gallium oxide Ga8O11 in P2_1/m by r2SCAN -> atomic volume 10.8 Å³ per atom
iridium iodide IrI3 in C2/m by r2SCAN+D4 -> atomic volume 33.3 Å³ per atom
Zr2OsCu2Al intermetallic in P-3m1 by r2SCAN -> atomic volume 16.0 Å³ per atom
K2MgZnSb2 in P-4m2 by rev-vdW-DF2 -> atomic volume 29.9 Å³ per atom